Computed values

r²SCAN+rVV10 gives GaAcO$_{3}$ in Pm-3m a bulk elastic modulus of 197 GPa.

r²SCAN+U+rVV10 gives Ca2MoO4 in Pbca a bulk elastic modulus of 146 GPa.

r²SCAN+U predicts that NiCd$_{2}$TeO$_{6}$ in P2$_{1}$/c has a bulk elastic modulus of 166 GPa.

r²SCAN+rVV10 gives YRe2 in P63/mmc a bulk elastic modulus of 219 GPa.

r²SCAN gives Ir$_{2}$Sc$_{2}$O$_{7}$ in Fd-3m a bulk elastic modulus of 228 GPa.

r²SCAN gives InY$_{3}$N$_{2}$ in P6$_{3}$/mmc a bulk elastic modulus of 107 GPa.

r²SCAN gives zinc-blende LiF a bulk elastic modulus of 58 GPa. Measurements on LiF (NaCl structure, Fm-3m) find a bulk modulus of 66.51 GPa (ultrasonic).

r²SCAN predicts that NiPrB$_{4}$ in I4/mmm has a bulk elastic modulus of 188 GPa.